compound; space group; functional; result
Sc2H2Br3Cl; P3m1, #156; r²SCAN with spin–orbit coupling; "valence spin splitting 17 meV; valence spin splitting coefficient α 0.13 eV Å; conduction spin splitting 10 meV"
HfMgLa2O6; R-3, #148; r²SCAN with spin–orbit coupling; "valence spin splitting 0.00 meV; valence spin splitting coefficient α 0.00 eV Å; conduction spin splitting 0.00 meV; conduction spin splitting coefficient α 0.00 eV Å"
AcBrF2; Cmcm; r²SCAN with spin–orbit coupling; "valence spin splitting 0.00 meV; valence spin splitting coefficient α 0.00 eV Å; conduction spin splitting 0.00 meV; conduction spin splitting coefficient α 0.00 eV Å"
Ta3Zn2Bi3O14; R-3m, #166; r²SCAN with spin–orbit coupling; "valence spin splitting 0.00 meV; valence spin splitting coefficient α 0.00 eV Å; conduction spin splitting 0.00 meV; conduction spin splitting coefficient α 0.00 eV Å"
AlBiSr2O6; P2_1/c, #14; r²SCAN with spin–orbit coupling; "valence spin splitting 0.00 meV; valence spin splitting coefficient α 0.00 eV Å; conduction spin splitting 0.00 meV; conduction spin splitting coefficient α 0.00 eV Å"
KNBr; C2/m, #12; r²SCAN with spin–orbit coupling; "valence spin splitting 0.00 meV; valence spin splitting coefficient α 0.00 eV Å; conduction spin splitting 0.00 meV; conduction spin splitting coefficient α 0.00 eV Å"
C6H8Ag2N4O6S; P-1, #2; r²SCAN with spin–orbit coupling; "valence spin splitting 0.00 meV; valence spin splitting coefficient α 0.00 eV Å; conduction spin splitting 0.00 meV; conduction spin splitting coefficient α 0.00 eV Å"
Ba2IClF2; P4mm, #99; r²SCAN with spin–orbit coupling; "valence spin splitting 0.00 meV; conduction spin splitting 0.00 meV"
Rh5V4As5; I-4, #82; r²SCAN with spin–orbit coupling; "valence spin splitting 0.00 meV; valence spin splitting coefficient α 0.05 eV Å; conduction spin splitting 0.00 meV"
C6H20Cl4N4; C2/m; r²SCAN with spin–orbit coupling; "valence spin splitting 0.00 meV; valence spin splitting coefficient α 0.00 eV Å; conduction spin splitting 0.00 meV; conduction spin splitting coefficient α 0.00 eV Å"
C13H12O3; P21; r²SCAN with spin–orbit coupling; "valence spin splitting 0.00 meV; conduction spin splitting 0.00 meV"
K2RbAs; Fm-3m, #225; r²SCAN with spin–orbit coupling; "valence spin splitting 0.00 meV; valence spin splitting coefficient α 0.00 eV Å; conduction spin splitting 0.00 meV; conduction spin splitting coefficient α 0.00 eV Å"